Simulation summary

BaPd3O4 (Pm-3n) by DFT-HSE06 (remark: doubtful: it includes the strain energy of another functional's geometry) -> enthalpy of formation -1.11 eV per atom
Y3Al4Ge2 (P31m) by vdW-DF2 -> density of states within about 0.4 eV of the Fermi energy 0.431 states/eV per atom
K4BaU3O12 (potassium barium uranium oxide) (Im-3m, No. 229), Pu-on-U substitution, 1 in 6 by HISS (remark: doubtful) -> computed maximum bandgap in the neighbourhood of the Fermi energy 3.869 eV
SrSiO3 (Pm-3m, No. 221), Ir-on-Sr substitution, 1 in 8 by DFT-HSE06 -> lattice parameter a 3.641 Å, average nearest-neighbor distance at the 12-coordinate dopant site 2.566 Å, relative change in volume per atom -0.642 %